We ran PBEsol on CuFeBr2I2 (space group P1) and found that its directionally averaged hole effective mass (harmonic mean) is 1.194 m0, its Hill shear modulus is 6.45 GPa, its Hill Young's modulus EH is 15.48 GPa, its max. atomic spin moment ms is 3.468 μ_B, its ν (Hill average) is 0.201 and its speed of sound (longitudinal, polycrystalline) is 1.912 km/s.
When Ga5AsSb4 (space group I-4) is calculated with r2SCAN, the bulk modulus is 57 GPa.
When Nb2MoO8 (space group Cmm2) (under biaxial strain of +1% in the (001) plane) is calculated with r2SCAN, the directionally averaged hole effective mass (harmonic mean) is 2.428 m0 and the average of the two in-plane principal stresses (tension taken as positive) is 4.776 GPa.
When La4SnTe4 (space group C2/m) is calculated with PBEsol, the formation energy from the elements is -1.4 eV/atom.
When Mn6NO (space group R-3) is calculated with r²SCAN+rVV10 (remark: not the ground state; doubtful: it includes the strain energy of another functional's geometry), the formation energy from the elements is 0.0 eV/atom.
We ran vdW-DF-cx on W3Si2 (space group P4/mbm) (+2% (001) biaxial strain, out-of-plane dimension fixed) and found that its density of states N(E) averaged over approximately EF ± 0.2 eV is 0.539 states/eV per atom.
We ran r²SCAN+rVV10 on CsInBiH (space group P3m1) and found that its energy at which optical absorption first reaches 10 per micrometre is 1.611 eV, its reflectivity at 589 nm is 30.98 %, its refractive index at 589 nm is 3.356, its extinction coefficient k at 589 nm is 0.687, its refractive index at 193 nm is 0.836 and its extinction coefficient k at 193 nm is 1.738.
When SrB2S4 (space group R-3) is calculated with DD-RSH-CAM, the calculated direct band gap is 4.708 eV.
We ran PBEsol+DMFT on MnNi2 (space group P2_1/m) (+3% strain along the [100] axis, no transverse cell relaxation) and found that its largest persistent d-electron local moment in the paramagnet is 3.219 μ_B and its largest instantaneous d-shell magnetic moment is 3.457 μ_B.
When ScRh4Ga3 (space group R-3m) is calculated with HSE06 (remark: without LO-TO splitting), the highest phonon wavenumber at q = 0 (without LO–TO splitting) is 276 1/cm.
When SmS2 (space group P4/nmm) is calculated with rVV10, the mean atomic volume is 21 A^3/atom.
When CrFe3 (space group Pm-3m) is calculated with MACE-MPA-0 (machine-learned potential), the Hill shear modulus is 62.01 GPa, the Hill Young's modulus EH is 154.9 GPa, the elastic tensor component C11 is 131.0 GPa, the elastic tensor component C12 is 89.03 GPa, the elastic tensor component C44 is 123.1 GPa and the ν (Hill average) is 0.249.
When Mg3SSe2 (space group P3m1) is calculated with HSE12, the calculated electronic band gap is 4.0 eV.
When Cu3ZnAl2 (space group Imma) is calculated with SCAN+rVV10, the density of states N(E) averaged over approximately EF ± 0.4 eV is 0.179 states/eV per atom.
When Ti5V2 (space group R-3m) is calculated with PET-OMat-S (machine-learned potential), the elastic tensor component C44 is 36.38 GPa, the ν (Hill average) is 0.395, the speed of sound (longitudinal, polycrystalline) is 5.361 km/s, the transverse elastic wave velocity in the polycrystal is 2.234 km/s and the Debye temperature (elastic) is 297.1 K.
When chromium monotelluride (CrTe) (space group I-4m2) is calculated with r²SCAN-L (remark: not the ground state), the calculated electronic band gap is 0.0 eV. Experiment gives CrTe (B8_1 (NiAs type), P63/mmc) a band gap of 0 eV (metallic, no gap).